DFT results

NdPt2(100) (Fd-3m)/GeO2(100) (P42/mnm) | r2SCAN+rVV10 (remark: this method failed a lab check: work of separation) | work of separation 2.60 J/m²